Computed values

Zn3Se2Te (space group C222), neutral H interstitial (H_i), supercell size: 24 atoms by hybrid DFT (HSE06) (remark: doubtful: a missing or small moment may come from starting with too little spin, or none) => calculated widest gap near the Fermi level 1.791 eV, calculated gap between filled and empty levels 0.000 eV
ordered RbAl0.5Ga0.5Se1.5S0.5 (space group P1) by DFT (r2SCAN) => electron effective mass 0.32 electron masses
LaCs3I6 (space group P42/m), Sr incorporated on the La sublattice (Sr_La), 1 out of 4 by DFT-PBEsol => net spin moment of the cell 0.979 μB, largest spin moment on one atom 0.124 μB
Ga2PdHf (space group Pnma) by r²SCAN+SOC (remark: doubtful: it includes the strain energy of another functional's geometry) => formation energy -0.6 eV per atom
BeHg3Te4 (space group I-42m), Cd substituting for Hg (site 2 of 2), 1 in 12 by PET-OMat-S (machine-learned potential) => substitution energy -0.6 eV
Au2Ag3 (space group Fdd2), (010) surface, 10.5 Å film by r²SCAN+SOC (remark: doubtful: a label or description may not fit the structure that was computed) => work function 4.3 eV
1T-ZrTe2 (space group P-3m1) by r²SCAN+rVV10 => density of states within about 0.4 eV of the Fermi level 0.250 states/eV per atom
ordered ZnS0.5Se0.5 (space group P1), neutral Zn antisite on the Se site (Zn_Se) (site 2 of 3), 36-atom cell, chemical potentials of the pure elements by DFT (r2SCAN) => formation energy 4.8 eV